With VASP (PBE), we obtain for VV⁰ in 3C-SiC with back Sn+Sn+Sn at (−0.5, −0.5, −0.5)% strain a ZFS parameter D of 1549 MHz, a rhombic zero-field splitting of 1.09 MHz, an a_iso(¹³C) at C1 of 77.2 MHz and a dipolar part b of the ¹³C hyperfine tensor at C1 of 19.7 MHz.